1. triclinic Ge1 Sb4 Sn1 Te8 (P-1, no. 2), neutral Sb on the Te site (SbTe) (site 1 of 4), 28-atom cell: DFT-PBE density of states within about 0.4 eV of the Fermi level 0.423 states/eV per atom
2. orthorhombic Cd1 Se2 Te2 Zn3 (Cmm2, no. 35): PET-OMAD-S (machine-learned potential) bulk modulus 52 GPa
3. tetragonal SrTiO3 (I4/mcm), neutral Sr vacancy, 30-atom cell: DFT-PBE (remark: doubtful: the moment doesn't fit the electron count, so bands are partly filled on this k-mesh) net spin moment of the cell 0.722 μB, largest spin moment on one atom 0.061 μB
4. rhombohedral Lu1 Rb1 Se2 (11-20) (R-3m, no. 166), 6.2 Å film: MACE-MPA-0 (machine-learned potential) surface energy 0.56 J/m²
5. tetragonal Ag1 Bi1 Mo2 O8 (I-4, no. 82): MACE-MPA-0 (machine-learned potential) highest zone-centre vibration of the computed cell 831.1 cm⁻¹
6. orthorhombic O3 W1 (Cmcm, no. 63), vanadium replacing W, 1 in 8: DFT-PBE calculated widest gap near the Fermi level 1.405 eV, calculated gap between filled and empty levels 0.000 eV [experimental value: undoped O3 W1 (P21/c): band gap 2.7 eV]
7. rhombohedral Cd2 F1 N1 (11-20) (R-3m, no. 166), 6.9 Å film: DFT-PBEsol surface energy 0.97 J/m²
8. monoclinic Pt1 Zn1 Zr4 (1 0 0) (C2/m, no. 12), 21.7 Å film: DFT-PBEsol mean distance to the nearest neighbour 2.824 Å, distance between the film's outermost nuclei 19.70 Å, shortest distance between two atoms 2.711 Å
9. rhombohedral C1 Hf2 O1 (R-3m, no. 166): DFT-PBEsol lattice constant a 3.229 Å, lattice constant c 15.92 Å
10. rhombohedral ordered Ba0.5Sr0.5F2 (11-20) (R-3m, no. 166), 6.4 Å film: HSE06@PBE calculated band gap 7.17 eV
11. Hf2ZrTiS8 (P2/m): hybrid DFT (HSE06) calculated smallest direct gap 1.448 eV
12. hexagonal C2 Ta1 V1 (P-6, no. 174): PET-OMAD-S (machine-learned potential) formation energy -0.06 eV per atom